Task: estimate the LAK on r²SCAN geometries result for an O atom (bonded to 3 In and 1 Ga; 2.65 Å from the defect) at an O vacancy holding two H (charge +2; as one H on metal and a hydroxyl; the missing O was bonded to 2 In and 1 Zn; nearest metals In at 2.0 Å, In at 2.3 Å, Zn at 2.7 Å, Ga at 3.4 Å and Ga at 3.6 Å) in InGaZnO4 (amorphous) (remark: such values missed their lab check; a learned potential made the glass; the structure isn't a minimum in HSE06).
Answer: ¹⁷O quadrupolar coupling constant C_Q 1.88 MHz